r2SCAN meta-GGA gives HfV2Mo [Immm] a ΔE$_{f}$ of 0.04 eV per atom. r2SCAN+rVV10 gives PbVO$_{3}$Cl [Pnma] an electric field gradient (EFG) V$_{zz}$ at chlorine nuclei of -3.81 ×10²¹ V/m², an EFG asymmetry (Cl) of 0.74, a Cl quadrupolar coupling magnitude of 7.52 MHz and a max. NQR freq. (Cl) of 4.09 MHz. r2SCAN+rVV10 predicts that Cs$_{3}$TlO$_{3}$ [C2/m] has a volume per atom of 25.1 Å^3/atom. r2SCAN meta-GGA predicts that Ba$_{2}$Zn$_{4}$GaAl$_{3}$ [P$\bar{4}$m2] has a 11 component of the elastic stiffness tensor in Voigt notation of 100 GPa, a 12 component of the elastic stiffness tensor in Voigt notation of 13.2 GPa, a 13 component of the elastic stiffness tensor in Voigt notation of 39.8 GPa, a 33 component of the elastic stiffness tensor in Voigt notation of 79.1 GPa, a 44 component of the elastic stiffness tensor in Voigt notation of 37.9 GPa and a 66 component of the elastic stiffness tensor in Voigt notation of 26.4 GPa. r2SCAN meta-GGA gives Y$_{2}$GeS [R$\bar{3}$m] (remark: metallic, and in good metals electrons carry most of the heat) a Pugh's ductility index (B/G) of 1.56, a longitudinal speed of sound of 5.28 km s⁻¹, a v$_{t}$ of 3.10 km s⁻¹, a Debye velocity of 3.44 km s⁻¹, a T$_{D}$ of 357 K and a minimum lattice thermal conductivity of 0.78 W/(m K). r2SCAN meta-GGA gives BaMg$_{5}$Zn$_{2}$ [Immm] a DOS at E$_{F}$ of 0.48 per eV per atom. r2SCAN meta-GGA predicts that La$_{2}$Pd$_{6}$AsP [Pmmn] has a hyperbolic bandwidth of 0.00 eV and a mean interband ε″ (800–2500 nm) of 27. r2SCAN meta-GGA predicts that TlBaO$_{2}$Br [Cmcm] has a number of 6s electrons per thallium atom in filled states of 1.1, an occupied Tl 6s band centre relative to the VBM of -5.05 eV, a number of 6p electrons per thallium atom in filled states of 0.8, an occupied Tl 6p band centre relative to the VBM of -2.68 eV, a number of 5p electrons per barium atom in filled states of 5.9 and an occupied Ba 5p band centre relative to the VBM of -10.73 eV. r2SCAN meta-GGA predicts that Y$_{2}$ZrO$_{5}$ [Pnma] has a Pugh's ductility index (B/G) of 1.79, a longitudinal speed of sound of 7.28 km s⁻¹, a v$_{t}$ of 4.12 km s⁻¹, a Debye velocity of 4.58 km s⁻¹, a T$_{D}$ of 599 K and a minimum lattice thermal conductivity of 1.7 W/(m K). r2SCAN+U predicts that Zn$_{2}$FeSbO$_{6}$ [R3] has a shear modulus G of 83.8 GPa, an elastic modulus of 220 GPa, a transverse contraction ratio of 0.32, a mass density of 6.31 g/cm³, a bulk modulus of 197 GPa and a universal anisotropy index (5G_V/G$_{R}$ + K$_{V}$/K$_{R}$ − 6) of 0.09. r2SCAN meta-GGA gives YbMgGe [Pnma] a minimum magnesium–germanium bond distance d$_{min}$ of 2.74 angstrom and a minimum ytterbium–germanium bond distance d$_{min}$ of 3.04 angstrom. r2SCAN meta-GGA gives Ni$_{8}$Ge$_{2}$P [Immm] an interband imaginary permittivity ε″ at 3 eV of 8.1 and an interband imaginary permittivity ε″ at 5 eV of 8.2. r2SCAN meta-GGA gives KBrO$_{3}$ [R3m] an electron density-of-states effective mass of 1.3 mₑ, an effective density of states in the conduction band at 300 K of 3.9e+19 per cm³, a CB1–CB2 separation of 0.00 eV, a valence-band hole effective mass of 1.7 mₑ, a m$_{h}$* (DOS) of 1.7 mₑ and an effective density of states in the valence band at 300 K of 5.5e+19 per cm³. r2SCAN meta-GGA gives Mg$_{4}$Ru$_{5}$P$_{2}$ [Pbam] a ρλ product along the least favorable axis of 35.6 ×10⁻¹⁶ Ω m². r2SCAN+rVV10 gives Pb$_{4}$HgSe$_{5}$ [I4/mmm] a ΔE$_{f}$ of -0.54 eV per atom. r2SCAN meta-GGA gives Ba2RhNpS6 [C2/m] a number of 5p electrons per barium atom in filled states of 6.0, an occupied Ba 5p band centre relative to the VBM of -12.63 eV, a number of 4d electrons per rhodium atom in filled states of 7.9, an occupied Rh 4d band centre relative to the VBM of -2.76 eV, a number of 6d electrons per neptunium atom in filled states of 2.8 and a number of 5f electrons per neptunium atom in filled states of 4.0.